With DFT (LDA), we obtain for the layered Ruddlesden-Popper perovskite Ba2HfO4 ((001) film at -2% biaxial strain, space group I4/mmm) (remark: not checked against measurements) a computed bandgap energy of 3.23 eV.
Calculations on bulk tetragonal (P4mm) BaTiO3 (stress-free) with LDA on r²SCAN+rVV10 geometries (remark: not checked against measurements) yield a computed bandgap energy of 1.78 eV.
Calculations on scandium-doped wurtzite AlN (25% of cation sites) with dopants filling consecutive basal planes in turn (stress-free, Al36Sc12N48 cell) with HSE06 on r²SCAN+rVV10 geometries (remark: this method missed its lab check) yield a computed bandgap energy (counting any defect levels) of 4.31 eV.
Calculations on wurtzite GaN doped with 50% Sc on the cation sites (stress-free, one quasi-random Ga24Sc24N48 cell, lowest unconstrained path found for polarization reversal in 48 formula units) with HSE06 on r²SCAN+rVV10 geometries yield a computed bandgap energy (at the transition state) of 2.80 eV.